Formula, System, Functional, Remark, Result
"B–Sb pair (neutral atoms, isolated)", "lowest-energy state found, with respect to the isolated atoms", scalar-relativistic LDA, not checked against measurements, V(r = 0.4 Å) 1010.5 eV; V(r = 0.45 Å) 748.4 eV; V(r = 0.5 Å) 562.4 eV; V(r = 0.6 Å) 321.8 eV; V(r = 0.7 Å) 188.5 eV; V(r = 0.8 Å) 114.3 eV
Cl_i in low-density a-InGaZnO4 (ρ = 5.53 g/cm³), "EF at the CBM, referenced to ½Cl2", DD-PBE0, a learned potential made the glass; not checked against measurements, "standard deviation of the formation energy over sites, charge state -1 0.32 eV"
gas-phase reaction PCl2(NiPr2) → PCl2 + NiPr2, -, a collision-limit estimate on ωB97M(2)//PBE0-D3(BJ), not checked against measurements, log10 of the upper-bound first-order rate constant (s⁻¹) in the high-pressure limit at 200 °C -13.8; log10 of the upper-bound first-order rate constant (s⁻¹) in the high-pressure limit at 300 °C -7.8; log10 of the upper-bound first-order rate constant (s⁻¹) in the high-pressure limit at 400 °C -3.7
interstitial H in amorphous Ga-Zn oxide (Ga:Zn = 5:1), mean over O sites bonded to 2 Ga, r²SCAN, a learned potential made the glass; not checked against measurements, "energy offset from the mean O site, q = +1 -0.44 eV"